Calculated properties

[r2SCAN meta-GGA] double perovskite neodymium magnesium titanate, at 600 K: median heat-carrier MFP = 34 nm, median v_g of heat-carrying phonons = 3.4 km s⁻¹, κ-weighted median phonon relaxation time = 8.2 ps
[HSE06 with spin–orbit coupling] rhenium nitride tetrachloride (space group I4, No. 79): S_undoped(900 K) with DOS scattering = -663 uV/K